Task: estimate the HSE06 result for MgHgSeS (space group P3m1).
Answer: calculated band gap 1.28 eV